{"formula": "cubic LaAg₃O₄ (lanthanum silver oxide)", "sg": "Pm3̄n", "case": "on the lattice of LaCu3O4", "xc": "HSE12s", "density of states N(E) averaged over approximately EF ± 0.4 eV [states/eV per atom]": 0.255}
{"formula": "Ag5PdAl9", "sg": "R3", "case": "+3.6% biaxial strain in the (10-10) plane", "xc": "DFT-LDA", "density of states N(E) averaged over approximately EF ± 0.4 eV [states/eV per atom]": 0.327}
{"formula": "trigonal VCrGaC (vanadium chromium gallium carbide)", "sg": "P3m1", "case": "P3m1 order with 17% unlike pairs", "xc": "DFT (PBEsol)", "density of states N(E) averaged over approximately EF ± 0.4 eV [states/eV per atom]": 0.741, "total energy with respect to the P63mc-ordered phase [meV per atom]": 0.541}
{"formula": "trigonal ZrMoSeTe₃", "sg": "P3m1", "case": "+2.25% shear strain between [11-20] and [0001]", "xc": "rVV10", "density of states N(E) averaged over approximately EF ± 0.4 eV [states/eV per atom]": 0.375, "strain energy Es [meV per atom]": 0.520, "shearing stress [GPa]": 0.020}
{"formula": "Fe₇W₆ μ phase", "xc": "DFT (PBEsol)", "remark": "doubtful", "density of states N(E) averaged over approximately EF ± 0.4 eV [states/eV per atom]": 1.126, "spin polarisation in the vicinity of the Fermi level [%]": -10.06, "maximum spin magnetic moment on a single atom [Bohr magnetons]": 0.878}
{"formula": "rhombohedral Ga₇As₃Bi₄", "sg": "R3m", "case": "on the lattice of Al7As3Bi4", "xc": "DFT (PBEsol)", "density of states N(E) averaged over approximately EF ± 0.4 eV [states/eV per atom]": 0.112}
{"formula": "orthorhombic Co₄Zr₃Ge₂Si₂", "sg": "Immm", "xc": "r2SCAN meta-GGA", "density of states N(E) averaged over approximately EF ± 0.4 eV [states/eV per atom]": 0.634, "polycrystalline shear modulus in the Voigt-Reuss-Hill approximation [GPa]": 111.2, "Young's modulus (Voigt–Reuss–Hill average) [GPa]": 277.4, "Poisson's ratio (Voigt–Reuss–Hill average)": 0.247, "vL (polycrystal) [km s⁻¹]": 6.645, "transverse acoustic velocity vT in polycrystalline form [km s⁻¹]": 3.851}
{"formula": "TiN", "sg": "Pm-3m", "xc": "SCAN+rVV10", "density of states N(E) averaged over approximately EF ± 0.4 eV [states/eV per atom]": 0.795, "energy relative to the WC-type phase [meV per atom]": 783.0}